Computed values

Compound & Symmetry & System & Theory & Remark & Result \\
\hline
orthorhombic Ni$_{3}$CoSi$_{8}$ & #47 & [001], [100] shear strain component = +3.38% & DFT (LDA) & doubtful: the result may have an error that comes from the set-up or the analysis & largest Si–ligand distance in the first coordination shell 2.688 Å \\
monoclinic Pd$_{3}$CoSi$_{4}$ & #6 & -2.4% (001) biaxial strain & DFT-PBEsol & - & largest Si–ligand distance in the first coordination shell 2.762 Å; strain component in the direction normal to (001) 2.624 % \\
γ-Ca$_{2}$SiO$_{4}$ & - & -1% (100) biaxial strain & DFT-PBEsol & - & largest Si–ligand distance in the first coordination shell 1.665 Å; strain component in the direction normal to (100) 1.079 % \\
orthorhombic Ni$_{2}$CoSi$_{6}$ & #71 & -1.5% (001) biaxial strain & DFT-PBEsol & - & largest Si–ligand distance in the first coordination shell 2.325 Å; strain component in the direction normal to (001) 1.096 % \\
W2MoSi6 & C222 & +1.2% biaxial strain in the (100) plane & DFT-PBEsol & - & largest Si–ligand distance in the first coordination shell 2.705 Å; strain component in the direction normal to (100) -0.580 % \\
orthorhombic GeSiO$_{4}$ & #65 & +3% uniaxial deformation along [010] & DFT-PBE & - & largest Si–ligand distance in the first coordination shell 1.837 Å; mean transverse normal strain -0.178 % \\
orthorhombic NiPtSi$_{2}$ & #26 & pressure: 15 GPa & DFT-PBEsol & - & largest Si–ligand distance in the first coordination shell 2.657 Å; volumetric strain -6.464 % \\
orthorhombic Au$_{4}$CeSi$_{2}$ & #65 & +3% (100) biaxial strain & DFT-PBE & - & largest Si–ligand distance in the first coordination shell 2.590 Å; strain component in the direction normal to (100) -3.034 % \\
orthorhombic MgSiN$_{2}$ & #33 & -3% (100) biaxial strain & DFT-PBEsol & - & largest Si–ligand distance in the first coordination shell 1.762 Å; strain component in the direction normal to (100) 2.338 % \\
orthorhombic SnSi$_{3}$C$_{4}$ & #38 & +4.5% uniaxial deformation along [001] & DFT-PBE & - & largest Si–ligand distance in the first coordination shell 2.023 Å; mean transverse normal strain -1.063 % \\
orthorhombic tridymite (SiO$_{2}$) & #20 & +3% uniaxial deformation along [010] & DFT-PBEsol & - & largest Si–ligand distance in the first coordination shell 1.621 Å; mean transverse normal strain -0.619 % \\
orthorhombic AuSi$_{4}$ & #68 & - & DFT-PBEsol & - & largest Si–ligand distance in the first coordination shell 2.582 Å \\
monoclinic GeSi$_{5}$N$_{8}$ & #6 & +1.5% (001) biaxial strain & DFT-PBE & - & largest Si–ligand distance in the first coordination shell 1.784 Å; strain component in the direction normal to (001) -1.064 % \\
HfTi3Si2Ge2 & Pm & at 3 GPa & DFT-PBEsol & - & largest Si–ligand distance in the first coordination shell 2.896 Å; volumetric strain -1.939 % \\
ZrHf3Si4 & Pmm2 & at 12 GPa & DFT-PBE & - & largest Si–ligand distance in the first coordination shell 2.940 Å; volumetric strain -9.309 % \\
orthorhombic Ni$_{2}$GeSi & #31 & +3% uniaxial deformation along [100] & DFT-PBE & - & largest Si–ligand distance in the first coordination shell 2.437 Å; mean transverse normal strain -1.185 % \\
monoclinic Ni$_{3}$PdSi$_{4}$ & #6 & +0.75% (100) biaxial strain & DFT-PBE & - & largest Si–ligand distance in the first coordination shell 2.772 Å; strain component in the direction normal to (100) -0.590 % \\
FeB-type ZrSi & - & -1.6% (001) biaxial strain & DFT-PBEsol & - & largest Si–ligand distance in the first coordination shell 2.884 Å; strain component in the direction normal to (001) 0.826 % \\
orthorhombic SrSi$_{6}$N$_{8}$ & #44 & -3% uniaxial deformation along [001] & DFT-r2SCAN & - & largest Si–ligand distance in the first coordination shell 1.757 Å; mean transverse normal strain 0.571 % \\
monoclinic TiSiN$_{2}$O & #9 & -1.2% (001) biaxial strain & DFT-PBEsol & - & largest Si–ligand distance in the first coordination shell 1.732 Å; strain component in the direction normal to (001) 0.899 % \\
TiGeSi & F222 & +1.5% uniaxial strain along [001] & DFT-PBE & - & largest Si–ligand distance in the first coordination shell 2.844 Å; mean transverse normal strain -0.241 % \\
monoclinic Ni$_{2}$CoRuSi$_{8}$ & #10 & -1% (001) biaxial strain & DFT (LDA) & - & largest Si–ligand distance in the first coordination shell 2.916 Å; strain component in the direction normal to (001) 0.877 % \\
TaW3GeSi7 & Cm & +4.5% uniaxial strain along [010] & DFT-r2SCAN & - & largest Si–ligand distance in the first coordination shell 2.721 Å; mean transverse normal strain -1.015 % \\
monoclinic Ti$_{3}$ZrSi$_{4}$ & #6 & +3% (100) biaxial strain & DFT-PBEsol & - & largest Si–ligand distance in the first coordination shell 2.921 Å; strain component in the direction normal to (100) -1.683 % \\
orthorhombic Pt$_{2}$GeSi & #26 & - & DFT-PBE & - & largest Si–ligand distance in the first coordination shell 2.995 Å \\
high-temperature clinoenstatite (MgSiO3) & C2/c & -0.75% biaxial strain in the (001) plane & DFT-PBE & - & largest Si–ligand distance in the first coordination shell 1.682 Å; strain component in the direction normal to (001) 0.510 % \\
orthorhombic Ti$_{2}$NbHfSi$_{4}$ & #47 & pressure: 10 GPa & DFT-r2SCAN & - & largest Si–ligand distance in the first coordination shell 2.921 Å; volumetric strain -6.502 % \\
orthorhombic GeSi$_{2}$ & #74 & pressure: 4.5 GPa & DFT-PBEsol & - & largest Si–ligand distance in the first coordination shell 2.369 Å; volumetric strain -4.611 % \\
orthorhombic CoRuMo$_{2}$Si$_{2}$ & #47 & +1.2% (001) biaxial strain & DFT-PBE & - & largest Si–ligand distance in the first coordination shell 2.990 Å; strain component in the direction normal to (001) -1.185 % \\
monoclinic Co$_{2}$GeSi & #4 & -0.5% (001) biaxial strain & DFT-PBEsol & - & largest Si–ligand distance in the first coordination shell 2.813 Å; strain component in the direction normal to (001) 0.473 % \\
orthorhombic PtCeSi$_{2}$ & #63 & - & DFT-PBE & - & largest Si–ligand distance in the first coordination shell 2.440 Å \\
monoclinic In$_{2}$GeSiO$_{7}$ & #8 & +1% (001) biaxial strain & DFT-PBEsol & - & largest Si–ligand distance in the first coordination shell 1.654 Å; strain component in the direction normal to (001) -1.025 % \\